| Crystal | Space group | Case | Functional | Remark | Result |
|---|---|---|---|---|---|
| CsAlH2 | No. 63 | - | r2SCAN | - | mean electron mass 0.29 m_e |
| Zr2GaC | No. 160 | - | PBEsol | - | elastic constant C13 68.18 GPa; elastic constant C33 236.3 GPa; elastic constant C44 77.21 GPa; Drude plasma energy (mean over directions) 3.911 eV; Drude plasma energy (in the basal plane) 4.581 eV; Drude plasma energy (along c) 1.978 eV |
| SnSiGe2 | P-4m2 | -0.75% biaxial strain in the (001) plane | r2SCAN | - | lattice constant a 4.080 Å; lattice constant c 5.888 Å; density 4.947 g/cm³; mean distance to the nearest neighbour 2.477 Å; shortest distance from Si to its first shell of neighbours 2.435 Å; longest distance from Si to its first shell of neighbours 2.435 Å |
| Sc2SeTe2 | No. 166 | - | r2SCAN+rVV10 | - | volume 27 Å³/atom |
| Cr3Si | Fm-3m | - | LDA | doubtful; without LO-TO splitting | top optical phonon 404 cm-1 |
| CaMgAl4 | No. 216 | - | HSE06 | - | density of states within about 0.2 eV of the Fermi level 0.415 states/eV per atom |
| LiBiOSe | No. 129 | under biaxial strain of -0.75% in the (001) plane | r2SCAN | - | energy relative to the unstrained cell 0.991 meV/atom; mean in-plane stress, positive in tension -1.207 GPa |
| CoRh4Al5 | No. 83 | - | PBEsol | - | volume 13 Å³/atom |